First-principles data

Task: estimate the r²SCAN+D3(BJ) result for CdAl₂O₄ in P-42m (remark: doubtful: it includes the strain energy of another functional's geometry).
Answer: formation energy -2.56 eV per atom
Experiment gives CdAl2O4 (phase not stated) a formation enthalpy of -458.8 kcal/mol (298 K).

Task: estimate the PET-OMAD-S (machine-learned potential) result for Ti₃CN₂ in Cm.
Answer: formation energy -1.13 eV per atom